Simulation summary

Crystal	Symmetry	Case	Method	Remark	E_seg (hexagonal stacking, 0.3 Å from the fault midplane toward the cation face) [eV]	Relative energy of the site in a hexagonally stacked layer 2.2 Å from the fault centre towards the anion-terminated face [eV]	E_site (cubic stacking, 4.7 Å from the fault midplane toward the anion face) [eV]
cubic SiC	F-43m, No. 216	substitutional Te on the Si site at the (111) intrinsic stacking fault, charge 0, relative to its site in the bulk	HSE06 on r2SCAN geometries (VASP)	not checked against measurements; the charge may not stay on the guest; a lower structure may be missing	0.844	0.374	0.302